Ba2ZnWO6 in Fm-3m
functional: r2SCAN+rVV10
formation energy per atom: -2.8 eV atom⁻¹

Li7Ag24 in Amm2, no spin
functional: r²SCAN
formation energy per atom: -0.1 eV atom⁻¹

Mg3AuAl3Ge2 in P-62m
functional: r²SCAN
formation energy per atom: -0.3 eV atom⁻¹

Ba4AlSi3 in Pmm2
functional: revTPSS
formation energy per atom: -0.4 eV atom⁻¹

MgSn(AsO4)2 in C2/m
functional: r²SCAN
formation energy per atom: -1.8 eV atom⁻¹

Mg4TeSe2S in P-4m2
functional: HSE06
formation energy per atom: -1.3 eV atom⁻¹

ScSnO in P4/nmm
functional: r²SCAN
formation energy per atom: -2.1 eV atom⁻¹

Ca3La2Ag2ZrF18 in P3, no spin
functional: PBE0
formation energy per atom: -3.7 eV atom⁻¹

Fe3Co4Al in Im-3m
functional: r²SCAN
formation energy per atom: -0.3 eV atom⁻¹

NiCu2 in P-3m1
functional: r2SCAN+rVV10
formation energy per atom: 0.0 eV atom⁻¹

2H-LiNbS2 in P63/mmc
functional: r²SCAN
formation energy per atom: -1.5 eV atom⁻¹

Sr2CdIn3 in Cm
functional: r2SCAN+rVV10
formation energy per atom: -0.6 eV atom⁻¹